{"formula": "glassy Zr21.3Al18.2O41.8N18.8", "xc": "r2SCAN with HSE06's shift", "remark": "a learned potential made the glass", "calculated optical band gap (Tauc) [eV]": 3.732, "refractive index at a wavelength of 633 nm": 2.221}
{"formula": "glassy Zr-Ba-Ta-Al-O (cation ratio Zr:Ba:Ta:Al = 43:29:23:5)", "xc": "r2SCAN with HSE06's shift", "remark": "a learned potential made the glass", "calculated optical band gap (Tauc) [eV]": 5.229, "refractive index at a wavelength of 633 nm": 1.986}
{"formula": "glassy indium-arsenic-tellurium (20 at.% In, 9 at.% As and 71 at.% Te)", "xc": "r2SCAN with HSE06's shift", "remark": "a learned potential made the glass; this method failed a lab check: Tauc gap, between like materials", "calculated optical band gap (Tauc) [eV]": 0.762}
{"formula": "glassy Si23.4Al9.2Ca5.8O51.7N9.9", "xc": "r2SCAN with HSE06's shift", "remark": "a learned potential made the glass", "calculated optical band gap (Tauc) [eV]": 5.727, "refractive index at a wavelength of 633 nm": 1.624}
{"formula": "glassy silicon-sulfur (33 at.% Si and 67 at.% S)", "xc": "r2SCAN with HSE06's shift", "remark": "a learned potential made the glass; this method failed a lab check: Tauc gap, between like materials", "calculated optical band gap (Tauc) [eV]": 3.619}
{"formula": "amorphous Ge48Se23Te21S8", "xc": "r2SCAN with HSE06's shift", "remark": "a learned potential made the glass; this method failed a lab check: Tauc gap, between like materials", "calculated optical band gap (Tauc) [eV]": 0.657}
{"formula": "glassy Si-Ca-B-O (cation ratio Si:Ca:B = 64:23:13)", "xc": "r2SCAN with HSE06's shift", "remark": "a learned potential made the glass", "calculated optical band gap (Tauc) [eV]": 6.780, "refractive index at a wavelength of 633 nm": 1.548}
{"formula": "glassy phosphorus-tellurium (12 at.% P and 88 at.% Te)", "xc": "r2SCAN with HSE06's shift", "remark": "a learned potential made the glass; this method failed a lab check: Tauc gap, between like materials", "calculated optical band gap (Tauc) [eV]": 0.580}
{"formula": "glassy (Hf0.64Ti0.36)O2", "xc": "r2SCAN with HSE06's shift", "remark": "a learned potential made the glass", "calculated optical band gap (Tauc) [eV]": 4.305, "refractive index at a wavelength of 633 nm": 2.197}
{"formula": "glassy arsenic-selenium-sulfur (35 at.% As, 45 at.% Se and 20 at.% S)", "xc": "r2SCAN with HSE06's shift", "remark": "a learned potential made the glass; this method failed a lab check: Tauc gap, between like materials", "calculated optical band gap (Tauc) [eV]": 1.678}
{"formula": "glassy La-Hf-Ti-O (cation ratio La:Hf:Ti = 56:38:6)", "xc": "r2SCAN with HSE06's shift", "remark": "a learned potential made the glass", "calculated optical band gap (Tauc) [eV]": 4.873, "refractive index at a wavelength of 633 nm": 2.068}
{"formula": "amorphous Al61Zr30Si9 oxide", "xc": "r2SCAN with HSE06's shift", "remark": "a learned potential made the glass", "calculated optical band gap (Tauc) [eV]": 5.552, "refractive index at a wavelength of 633 nm": 1.834}
{"formula": "glassy Y14.7Zr14.3La11.8O40.8N18.3", "xc": "r2SCAN with HSE06's shift", "remark": "a learned potential made the glass", "calculated optical band gap (Tauc) [eV]": 3.415, "refractive index at a wavelength of 633 nm": 2.299}
{"formula": "glassy Ta-Ti-Nb-O (cation ratio Ta:Ti:Nb = 56:37:7)", "xc": "r2SCAN with HSE06's shift", "remark": "a learned potential made the glass", "calculated optical band gap (Tauc) [eV]": 4.286, "refractive index at a wavelength of 633 nm": 2.210}
{"formula": "amorphous Hf54Ti22Nb13Al11 oxide", "xc": "r2SCAN with HSE06's shift", "remark": "a learned potential made the glass", "calculated optical band gap (Tauc) [eV]": 4.335, "refractive index at a wavelength of 633 nm": 2.133}
{"formula": "glassy Sn-Hf-Zn-O (cation ratio Sn:Hf:Zn = 65:28:7)", "xc": "r2SCAN with HSE06's shift", "remark": "a learned potential made the glass", "calculated optical band gap (Tauc) [eV]": 3.115, "refractive index at a wavelength of 633 nm": 2.051}
{"formula": "glassy germanium-selenium (32 at.% Ge and 68 at.% Se)", "xc": "r2SCAN with HSE06's shift", "remark": "a learned potential made the glass; this method failed a lab check: Tauc gap, between like materials", "calculated optical band gap (Tauc) [eV]": 1.360}
{"formula": "glassy Si22.3Al10.4Zr7.2O31.3N28.9", "xc": "r2SCAN with HSE06's shift", "remark": "a learned potential made the glass", "calculated optical band gap (Tauc) [eV]": 3.775, "refractive index at a wavelength of 633 nm": 1.957}
{"formula": "glassy (Hf0.52Si0.48)O2", "xc": "r2SCAN with HSE06's shift", "remark": "a learned potential made the glass", "calculated optical band gap (Tauc) [eV]": 5.894, "refractive index at a wavelength of 633 nm": 1.769}
{"formula": "glassy Si23.8Al15.8O38.7N21.7", "xc": "r2SCAN with HSE06's shift", "remark": "a learned potential made the glass", "calculated optical band gap (Tauc) [eV]": 5.419, "refractive index at a wavelength of 633 nm": 1.750}
{"formula": "amorphous Al37Zr32Ge31 oxide", "xc": "r2SCAN with HSE06's shift", "remark": "a learned potential made the glass", "calculated optical band gap (Tauc) [eV]": 5.268, "refractive index at a wavelength of 633 nm": 1.851}
{"formula": "glassy antimony-tellurium-selenium (46 at.% Sb, 39 at.% Te and 15 at.% Se)", "xc": "r2SCAN with HSE06's shift", "remark": "a learned potential made the glass; this method failed a lab check: Tauc gap, between like materials", "calculated optical band gap (Tauc) [eV]": 0.675}
{"formula": "amorphous As31Se40Te29", "xc": "r2SCAN with HSE06's shift", "remark": "a learned potential made the glass; this method failed a lab check: Tauc gap, between like materials", "calculated optical band gap (Tauc) [eV]": 1.071}
{"formula": "glassy germanium-antimony-tellurium-selenium (24 at.% Ge, 15 at.% Sb, 19 at.% Te and 42 at.% Se)", "xc": "r2SCAN with HSE06's shift", "remark": "a learned potential made the glass; this method failed a lab check: Tauc gap, between like materials", "calculated optical band gap (Tauc) [eV]": 1.061}